{"compound": "Ga-substituted perovskite BaTiO₃ (1 Ga_Ti + 1 H_i per 8 f.u.)", "system": "lowest-energy config. found, stress σ = 0, s.g. P1", "method": "DFT-PBEsol", "remark": "not checked against measurements", "min. optical phonon freq. at Γ (41 atoms/cell, no NAC) [cm-1]": 74, "maximum zone-center optical frequency ω_max for the 41-atom cell excluding LO-TO splitting [cm-1]": 3205}